DFT results

We ran rev-vdW-DF2 on the band of the Si-N stretch of NH2 bonded to Si (mixed with the motion of the slab's own bonds; bend of NH bonded to two Si; one mode per cell) at the reacting site after the step N-HfCl3* + NH3 → N-HfCl2(NH2)* + HCl (earlier: HfCl4 binds at N-H and loses Cl as HCl) on β-Si3N4(0001) with 6.0 NH2 and 6.0 NH per nm² (1.5 nm² cell) (remark: such values missed their lab check in r2SCAN+rVV10; the product may have lower forms) and found that its harmonic wavenumber is 785 cm⁻¹. We ran DFT (r2SCAN) on the recoil ejection of F from the surface of initially bare Si(100), with buckled dimers (p(2×2)), then modified (added HF: 5.1 per nm²) (kick along the outward normal to the F atom, which has 1 F-Si bond to the surface and is outermost, 1.18 nm² cell at 0 K) (remark: this method missed its lab check on differences between elements' cohesive energies) and found that its unrelaxed removal energy of neutral F (all atoms fixed) is 6.22 eV. When gaseous Ga(dmp) (dmp: 3-dimethylaminopropyl) is calculated with PBE0-D3(BJ), the distance from the central Ga to the ligand C atom is 2.073 Å, the distance from the central Ga to the ligand N atom is 2.368 Å, the IAO atomic charge at the Ga center is 0.17 e and the q_Bader(Ga), central atom is 0.47 e. When O at the coincidence interface of Rh(111) with N-terminated TiN(111) (one solute atom per 1.00 nm², matched at 16:13 surface cells, rotated by 13.9°, TiN strained by -0.4% and -0.4%) is calculated with DFT (r2SCAN) (remark: not checked against measurements; an idealized interface, with no sites tried inside the TiN; the host has moments that may be an artifact), the free-surface segregation energy (interstitial, bulk Rh reference, solute on the Rh fracture face, negative = binding) is -3.24 eV. When a pair of neutral Ge and W atoms in vacuum (lowest electronic state found, spin-unrestricted) is calculated with scalar-relativistic r²SCAN (remark: spin-contaminated, so the true ground state's may differ), the net unpaired electron count at an internuclear distance of 1.3 Å is 2. We ran ωB97M-V without VV10//ωB97X-D3(BJ) on gaseous Mg(OEt)2 (name: diethoxomagnesium) (remark: not checked against measurements) and found that its static electronic polarizability (αxx + αyy + αzz)/3 is 12.1 Å3. When a Ga atom (bonded to 4 O; 3.82 Å from the defect) at an O vacancy holding one H (charge +1; as H on metal; the missing O was bonded to 1 In and 3 Zn; nearest metals Zn at 1.9 Å, Zn at 1.9 Å, Zn at 2.3 Å, In at 2.4 Å and Ga at 3.6 Å) in amorphous InGaZnO4 (cooled at 270 K/ps) is calculated with HSE06 on r²SCAN geometries (remark: such values missed their lab check; a learned potential made the glass), the ⁷¹Ga C_Q is 14.0 MHz. When the (10-15) face of hexagonal Ru [P6_3/mmc, No. 194] (outer planes as cut: Ru/Ru/Ru/Ru at depths of 0.0/0.7/0.8/1.5 Å) is calculated with r²SCAN+rVV10//rev-vdW-DF2 (remark: not checked against measurements), the workfunction is 4.68 eV. In experiments on Ru (hcp, P63/mmc), the work function is 4.71 eV (298 K). When HCl/Co(0001), clean surface (coverage 1.19 per nm², intact) is calculated with r²SCAN+rVV10 (remark: at best metastable, as a reacted form is lower in r2SCAN+rVV10), the shortest Cl-Co bond length between adsorbate and surface is 2.63 Å and the largest Cl-H bond length change, adsorbed minus free molecule is 0.012 Å. We ran one-shot HSE06 on r²SCAN+rVV10 orbitals and geometries on an unsupported 8-cation-layer ZrO2 (110) slab cleaved from the monoclinic P21/c phase (at -3% biaxial strain, bare) (remark: not checked against measurements; the k-mesh can miss a band edge) and found that its E_vac − E_VBM averaged over both surfaces is 6.66 eV, its E_vac − E_CBM averaged over both faces is 1.43 eV and its calculated bandgap (counting any surface states) is 5.22 eV. When free-standing hexagonal BN monolayer with one N atom replaced by Pt is calculated with rev-vdW-DF2 (remark: such values missed their lab check), the trap level Et − Ev (0/+) is 1.32 eV, the vacuum-referenced (+1/0) charge transition level is -4.65 eV, the trap level Et − Ev (−/0) is 4.02 eV and the vacuum-referenced (0/-1) charge transition level is -1.95 eV. We ran HSE06-D3(BJ)//r²SCAN+rVV10 on HfI4 adsorbed on a full inhibitor layer of bis(dimethylamino)dimethylsilane (bound by SiMe2(NMe2)2 + H* → SiC4H12N* + C2H7N; 2.1 per nm²) on amorphous SiO2 with 4.1×10¹⁴ OH/cm² (1.45 nm² cell) (remark: not checked against measurements; one patch of a glass that a learned potential made; the slab has a lower form) and found that its non-dissociative adsorption energy (negative if bound) is -0.94 eV. We ran rev-vdW-DF2//r²SCAN+rVV10 on the reaction Ge-H* + SiH2Cl2 → Ge-Cl* + SiH3Cl on H-terminated Si0.5Ge0.5(100)-(2×1) (one H per dimer atom) (1.22 nm² cell) (remark: not checked against measurements; one random arrangement of the alloy) and found that its reaction energy with the products still adsorbed, referenced to the separated reactants is -0.14 eV, its reaction energy including product desorption, relative to the separated reactants is 0.10 eV and its gaseous product desorption energy is 0.24 eV. When the reaction Si-Si + H2 → Si-H + H-Si of one molecule with one Si-Si bond in hydrogenated amorphous silicon, with 10% H (modelled as H12Si108) (at one 2.36 Å bond picked as typical, with the attacked Si bonded to 4 Si, and the leaving Si to 4 Si at angles of 88°, 102° and 111° to the bond) is calculated with rev-vdW-DF2 on r²SCAN+rVV10 geometries (remark: barely checked against measurements; a learned potential made the glass; other bonds change too; some cells of the glass have a lower form; probably about 0.2 eV too low, to judge by coupled cluster on molecules), the reaction barrier measured from the free molecule and the empty glass is 1.90 eV. We ran HSE06 on r²SCAN+rVV10 geometries on antipolar orthorhombic (Pbca) ZrO2 with Ce on 12.5% of the cation sites, with the dopants filling adjacent cation planes in turn, normal to the polar phase's a axis (stress-free, Zr28Ce4O64 cell) (remark: not checked against measurements) and found that its ΔE relative to the polar Pca2_1 phase is -2.2 meV per formula unit. When solid Rh(C6H10)(C5H5) (C6H10 has SMILES C=CCCC=C) (molecular crystal, space group Pc, 2 formula units per primitive cell, hypothetical packing copied from the Co analogue, an ordered model of a disordered crystal) is calculated with PBE0-D4//rev-vdW-DF2 (remark: the same calculation in rev-vdW-DF2 missed its lab check on differences between like compounds), the sublimation energy at 0 K without ZPE is 83.6 kJ/mol, the ΔH_sub(298 K) estimated as ΔE_static − 2RT is 78.6 kJ/mol and the D4 vdW part of the vibrationless sublimation energy is 89.9 kJ/mol.